Task: estimate the r²SCAN result for Y2NiPt3Ga4 (No. 115).
Answer: mean Bader basin volume (Y) 15.4 Å³, mean Bader basin volume (Ni) 15.0 Å³, mean Bader basin volume (Pt) 25.1 Å³ and mean Bader basin volume (Ga) 14.4 Å³

Task: estimate the r²SCAN+rVV10 result for KYHgCl6 (No. 163).
Answer: mean Bader basin volume (K) 21.7 Å³, mean Bader basin volume (Y) 13.9 Å³, mean Bader basin volume (Hg) 19.7 Å³ and mean Bader basin volume (Cl) 34.7 Å³

Q: What does r²SCAN give for CrRu5Ir6 (Cmmm)?
A: The mean Bader basin volume (Cr) is 9.1 Å³, the mean Bader basin volume (Ru) is 12.9 Å³ and the mean Bader basin volume (Ir) is 15.3 Å³.

Task: estimate the r²SCAN result for CrPd8Au2 (No. 12).
Answer: mean Bader basin volume (Cr) 10.6 Å³, mean Bader basin volume (Pd) 15.4 Å³ and mean Bader basin volume (Au) 17.2 Å³

Q: What does r²SCAN+rVV10 give for Ba2AuZnN (No. 11)?
A: The mean Bader basin volume (Ba) is 28.1 Å³, the mean Bader basin volume (Au) is 36.6 Å³, the mean Bader basin volume (Zn) is 17.9 Å³ and the mean Bader basin volume (N) is 18.7 Å³.

Q: What does r²SCAN give for Ca2YTaO6 (No. 7)?
A: The mean Bader basin volume (Ca) is 11.6 Å³, the mean Bader basin volume (Y) is 12.7 Å³, the mean Bader basin volume (Ta) is 8.9 Å³ and the mean Bader basin volume (O) is 14.3 Å³.

Q: What does r²SCAN+U give for MgMn2Sb4O12 (P1)?
A: The mean Bader basin volume (Mg) is 4.8 Å³, the mean Bader basin volume (Mn) is 11.8 Å³, the mean Bader basin volume (Sb) is 11.4 Å³ and the mean Bader basin volume (O) is 14.6 Å³.

Q: What does r²SCAN+rVV10 give for CoSe (cobalt(II) selenide) (No. 59)?
A: The mean Bader basin volume (Co) is 12.2 Å³ and the mean Bader basin volume (Se) is 26.0 Å³.

Task: estimate the r²SCAN result for YBiO2S (No. 156).
Answer: mean Bader basin volume (Y) 13.3 Å³, mean Bader basin volume (Bi) 18.5 Å³, mean Bader basin volume (O) 14.3 Å³ and mean Bader basin volume (S) 26.9 Å³

Q: What does r²SCAN give for Pd8AuSb2 (C2/m)?
A: The mean Bader basin volume (Pd) is 16.1 Å³, the mean Bader basin volume (Au) is 18.5 Å³ and the mean Bader basin volume (Sb) is 16.9 Å³.

Task: estimate the r²SCAN result for BaRhO3 (barium rhodate) (No. 194).
Answer: mean Bader basin volume (Ba) 23.1 Å³, mean Bader basin volume (Rh) 10.4 Å³ and mean Bader basin volume (O) 12.7 Å³

Task: estimate the r²SCAN result for Gd2OSe2 (No. 62).
Answer: mean Bader basin volume (Gd) 16.6 Å³, mean Bader basin volume (O) 13.0 Å³ and mean Bader basin volume (Se) 33.7 Å³